Simulation summary

Calculations on Au substituting for Cd in ordered Cd₀.₅Zn₀.₅S [#115] ((001)-oriented, in-plane biaxial strain of -1.5%, 1 of 8 sites doped) with GGA-PBE yield an energy of substitution of 2.2 eV. Calculations on W substituting for Hf (site 1 of 3) in Hf3 P2 [#62] (site fraction 1/24) with GGA-PBEsol yield a unit-cell edge length a of 10.04 Å, a b of 3.556 Å, a c of 9.705 Å, a doped-site bond distance d_avg, averaged over the 4 nearest neighbours of 2.615 Å and a relative change in volume per atom of -0.960 %. With GGA-PBEsol, we obtain for a thin (110)-oriented layer of Al1 Ir1 (≈11 Å thick, Al → Pt substitution at the outermost Al sites) a WF of 5.7 eV. With GGA-PBEsol, we obtain for N1 Nb1 (110) [#109] (6.1 Å thick film) a surface formation energy of 3.1 J/m2. Calculations on Al1 Sb1 [#216] with GGA-PBE yield a computed energy gap of 1.2 eV. As measured, Al1 Sb1 (F-43m) has a band gap of 1.6 eV (300 K). Calculations on ε-Cu₃Sn (100) [#59] (4.3 Å thick film) with GGA-PBEsol yield an average nearest-neighbour interatomic distance of 2.591 Å, a vertical distance between the film's topmost and bottommost nuclei of 2.642 Å and a smallest interatomic separation of 2.531 Å. Calculations on Cl substituting for Se in Mo2S3Se [P-3m1] (1 in 6) with PBE+D3(BJ) (remark: doubtful) yield a net magnetic moment of the simulation cell (spin only) of 0.249 μ_B and a maximum local spin moment of 0.056 μ_B. Calculations on Mo1 S2 Se2 Ta1 [#8] with r2SCAN+rVV10 yield an average DOS within approximately ±0.2 eV of the Fermi level of 0.462 states/eV per atom. With GGA-PBE, we obtain for ordered PbMo₀.₅W₀.₅O₄ [#82] (remark: doubtful: it includes the strain energy of another functional's geometry) an energy relative to the composition-weighted average of PbMoO₄ and PbWO₄ in their I41/a forms of 0.149 meV atom⁻¹. With GGA-PBEsol, we obtain for Nb2 O5 (010) [#59] (6.4 Å thick film) an average nearest-neighbour interatomic distance of 1.851 Å, a vertical distance between the film's topmost and bottommost nuclei of 4.570 Å and a smallest interatomic separation of 1.791 Å. Calculations on the (11-20) surface of SnGeSi4 [P3m1] (6.1 Å film, hydrogen-capped) with GGA-PBE yield an EA of 3.4 eV. With PBE+U, we obtain for ordered Hf₀.₂₅Ti₀.₇₅O₂ [#121] (remark: doubtful: the cell and its end members may not have kept one structure) an energy relative to the composition-weighted average of HfO₂ and TiO₂ in their P42/nmc forms of -10.84 meV atom⁻¹.